Calculated properties

DFT (LDA) gives a sheet of InSbSeSTe (remark: doubtful: it includes the strain energy of another functional's geometry) a mixing enthalpy ΔH$_{mix}$ with respect to InSbSe$_{2}$Te and InSbS$_{2}$Te in the same 2D structure of 3.783 meV/atom. DFT-PBEsol predicts that a free-standing 2D crystal of In$_{3}$Sb$_{3}$Se$_{4}$S$_{2}$Te$_{3}$ (remark: doubtful: the cell and its end members may not have kept one structure) has a mixing enthalpy ΔH$_{mix}$ with respect to InSbSe$_{2}$Te and InSbS$_{2}$Te in the same 2D structure of 2.466 meV/atom.